DFT results

Na3Sr2NbSe6 (space group C2/m) was studied in r2SCAN+rVV10, where its electron density of states mass equals 1.8 m_e, its effective density of conduction states at 300 K equals 6.2e+19 per cm³, its distance to the next conduction band equals 0.13 eV, its hole mass equals 0.92 m_e, its hole density of states mass equals 2.8 m_e and its effective density of valence states at 300 K equals 1.2e+20 per cm³.
Within r2SCAN shifted to the HSE06 gap + spin-orbit coupling, Ra$_{2}$OAtF (space group C2/m) is found to have a refractive index at 589 nm (at 24° from c) of 1.95, a refractive index at 589 nm (along b) of 1.99 and a refractive index at 589 nm (at 53° from a) of 2.00.
Within r2SCAN, Hf$_{4}$Zr$_{4}$In$_{3}$ (space group Immm) is found to have an electrons per atom (filled shells, Hf 5d) of 3.0, a band centre from the Fermi level (filled shells, Hf 5d) of -1.51 eV, an electrons per atom (filled shells, Zr 4d) of 3.1, a band centre from the Fermi level (filled shells, Zr 4d) of -1.44 eV, an electrons per atom (filled shells, In 5s) of 1.1 and a band centre from the Fermi level (filled shells, In 5s) of -6.10 eV.
Within r2SCAN, LaRuRh$_{2}$Ga$_{4}$ (space group R$\bar{3}$m) is found to have a bulk modulus of 125 GPa.
Within r2SCAN, Al$_{3}$CrS$_{6}$ (space group R3) is found to have a field gradient Vzz (Cr) of 0.39 ×10²¹ V/m², a field gradient's asymmetry (Cr) of 0.01, a quadrupole coupling size (Cr) of 1.42 MHz and a highest NQR line (Cr) of 0.708 MHz.
face-centered cubic Pr was studied in r2SCAN, where its bulk modulus equals 32 GPa. In the lab, Pr (P63/mmc) shows a bulk modulus of 29.5 GPa (polycrystal, 300 K).
Cs$_{2}$V$_{2}$O$_{5}$ (space group C2/m) was studied in r2SCAN+U, where its electron mass (along b) equals 1.1 m_e and its electron mass (at 3° from c) equals 46 m_e.
Within r2SCAN, CaFeTa$_{2}$N$_{4}$ (space group Cmcm) is found to have a plasma frequency of 1.57 eV, a rms Fermi velocity of 3.38 ×10⁵ m/s, a resistivity times mean free path of 77.0 ×10⁻¹⁶ Ω m², a lowest plasma frequency of 0.83 eV, a highest plasma frequency of 2.35 eV and a resistivity times mean free path along best axis of 38.7 ×10⁻¹⁶ Ω m².